DFT results

formula; space group; theory; result
CsLaCuCl₅ (cesium lanthanum copper chloride); C2/c; r²SCAN+rVV10; "average net Bader charge per Cs atom 0.88 e; average net Bader charge per La atom 2.10 e; average net Bader charge per Cu atom 0.68 e; average net Bader charge per Cl atom -0.73 e"
MoS₄Se₂W₂; P3m1; r²SCAN+rVV10; "average net Bader charge per W atom 1.31 e; average net Bader charge per Mo atom 1.33 e; average net Bader charge per Se atom -0.56 e; average net Bader charge per S atom -0.70 e"
LiMgPtSb (lithium magnesium platinum antimonide); F4̄3m; DFT-r2SCAN; "average net Bader charge per Li atom 0.86 e; average net Bader charge per Mg atom 1.61 e; average net Bader charge per Pt atom -1.96 e; average net Bader charge per Sb atom -0.52 e"
La₂Cu₃GaGe₄ (lanthanum copper gallium germanide); P4̄m2; DFT-r2SCAN; "average net Bader charge per La atom 1.53 e; average net Bader charge per Cu atom -0.25 e; average net Bader charge per Ga atom 0.08 e; average net Bader charge per Ge atom -0.59 e"
Ba₄FeRuO₈ (barium iron ruthenium oxide); Cmmm; r²SCAN+U; "average net Bader charge per Ba atom 1.55 e; average net Bader charge per Fe atom 1.88 e; average net Bader charge per Ru atom 2.04 e; average net Bader charge per O atom -1.27 e"
MgBe₂N₂ (magnesium beryllium nitride); P3̄m1; DFT-r2SCAN; "average net Bader charge per Mg atom 1.71 e; average net Bader charge per Be atom 1.71 e; average net Bader charge per N atom -2.57 e"
Ca12As6N; R-3; r²SCAN+rVV10; "average net Bader charge per Ca atom 1.34 e; average net Bader charge per As atom -2.32 e; average net Bader charge per N atom -2.20 e"
Ra₄SrH₁₀ (radium strontium hydride); R3̄m; DFT-r2SCAN; "average net Bader charge per Ra atom 1.50 e; average net Bader charge per Sr atom 1.56 e; average net Bader charge per H atom -0.75 e"